Simulation summary

crystal; symmetry; system; functional; remark; isotropic hyperfine constant a of yttrium-89 [MHz]; anisotropic ⁸⁹Y hyperfine parameter b (A∥ = a + 2b) [MHz]
cubic O3Y2; Ia-3, no. 206; O vacancy, charge -1, spin 1/2, about C1 symmetry, nucleus: Y with 5 O at 2.23 to 2.33 Å, 3.55 Å from the atom with the most spin; r2SCAN on HSE06 geometries; "hardly checked against measurements for such a metal; the orbital term is left out, and may be large; the isotropic part lacks core polarization"; 19.0; 2.19